Within r²SCAN+rVV10, the (110) surface of BaSnS₃ [No. 62] is found to have a surface energy of 0.58 J/m2.